Computed values

At the DFT (r2SCAN) level, Pr2Ti3O8I2 (space group Pbcn) (remark: 4f moments left out) shows a net spin moment of 0.0 μB per atom.

At the DFT (r2SCAN) level, normal spinel MgGa2O4 shows a net spin moment of 0.0 μB per atom.